DFT results

WO3 (P21/c), Ir on W's site by DFT (r2SCAN) (remark: the spin is unsure) -> local magnetic moment on the Ir atom in charge state +2, within its PAW sphere 0.36 μB, local magnetic moment on the Ir atom in charge state +1, within its PAW sphere 0.83 μB, local magnetic moment on the Ir atom in charge state 0, within its PAW sphere 1.28 μB, local magnetic moment on the Ir atom in charge state -1, within its PAW sphere 0.93 μB